Computed values

The O primary knock-on atom (PKA) in HfO2 (monoclinic baddeleyite structure, axes a < b < c, β = 99°, bonded to 4 Hf, 192-atom cell at 0 K, kicked along [0.17 -1 0.28], 30° from pointing at a bonded neighbour, on a line that passes 1.1 Å from the Hf atom 1.9 Å ahead, one trajectory after a recoil of 35.7 eV) was studied in r2SCAN molecular dynamics, where its number of hafnium vacancies remaining equals 0.00, its number of oxygen vacancies remaining equals 1, its number of displaced atoms remaining (interstitial, off-site or antisite) equals 2, its number of replacement atoms (excluding antisites) equals 0.00 and its final PKA displacement equals 0.4 Å.